Simulation summary

1. Mg2TaN3 in Cmc21: derived from HSE06, and from the study of self-trapping (r2SCAN, with the carrier's self-interaction removed), with any spin-orbit correction calculated band gap (including any spin-orbit correction) minus the self-trapped hole level depth 3.60 eV
2. zincospiroffite (Zn₂Te₃O₈): derived from HSE06, and from the study of self-trapping (r2SCAN, with the carrier's self-interaction removed), with any spin-orbit correction calculated band gap (including any spin-orbit correction) minus the self-trapped hole level depth 2.91 eV
3. orthorhombic Li₂SiOS₂ in #36: derived from HSE06, and from the study of self-trapping (r2SCAN, with the carrier's self-interaction removed), with any spin-orbit correction calculated band gap (including any spin-orbit correction) minus the self-trapped hole level depth 3.37 eV
4. monoclinic HfSnO₄ in #13: derived from HSE06, and from the study of self-trapping (r2SCAN+rVV10, with the carrier's self-interaction removed), with any spin-orbit correction calculated band gap (including any spin-orbit correction) minus the self-trapped hole level depth 3.38 eV